First-principles data

We ran r2SCAN+rVV10 with HSE06 band edges on SnO₂(110) (rutile type) with a Ti(0001) overlayer (remark: the interface didn't stay intact) and found that its barrier height ΦBn is -0.40 eV.

We ran r2SCAN+rVV10 with HSE06 band edges on Im-3m Cr(100) on I-42m Cu2HgSiTe4(001) (remark: this method failed a lab check: a barrier's change between two metals on one substrate) and found that its barrier height ΦBn is 0.60 eV and its barrier height ΦBp is 0.09 eV.

We ran r2SCAN with HSE06 band edges on diamond(100) covered by Mo (remark: this method failed its lab check) and found that its barrier height ΦBn is 3.96 eV and its barrier height ΦBp is 1.34 eV.

We ran r2SCAN+rVV10 with HSE06 band edges on LaOBr(001) (matlockite type) with a Sb(0001) overlayer and found that its barrier height ΦBn is 1.76 eV.